With r2SCAN+rVV10, we obtain for KBa2Ag3Te6 [Pmmn] a net spin moment of 0.00 μB per atom.
Calculations on SrHg₃B₄O₁₀ [P1] with r²SCAN yield a theoretical bandgap energy of 2.61 eV.